DFT results

At the dielectric-dependent r²SCAN hybrid on r²SCAN geometries level, oxygen interstitial at the C-core 90-degree Shockley partial in SiC (F4̄3m) (Burgers vector 1/6⟨112⟩, line along ⟨110⟩, glide plane (111), core structure: glide set, with the double-period reconstruction, one defect per 12.3 Å of line) (remark: the same calculation in r2SCAN missed its lab check in Si; the core shifts or is rebuilt, so it depends on the defects' spacing) shows a binding energy to the dislocation (positive if they attract, Fermi level at mid-gap, charge +2 at the core and 0 in the bulk) of 4.67 eV.
At the dielectric-dependent r²SCAN hybrid on r²SCAN geometries level, Si substituting for Ga at the As-core vacancy-type Frank partial dislocation in GaAs (F4̄3m) (Burgers vector 1/3⟨111⟩, line along ⟨110⟩, fault plane (111), lowest core structure found, one defect per 16.0 Å of line) (remark: the same calculation in r2SCAN missed its lab check in Si; includes the potential of a charged line, which depends on the cell) shows a binding energy to the dislocation (positive if they attract, charge +1) of 0.42 eV.
According to r2SCAN, Pd_Si at the 90° Shockley partial in Si (Fd3̄m) (Burgers vector 1/6⟨112⟩, line along ⟨110⟩, glide plane (111), core structure: glide set, with the single-period reconstruction, one defect per 15.4 Å of line) (remark: this method missed its lab check) has a binding energy to the dislocation (positive if they attract, Fermi level 0.08 eV above the valence band) of 1.58 eV and a binding energy to the dislocation (positive if they attract, Fermi level 0.59 eV above the valence band) of 1.74 eV.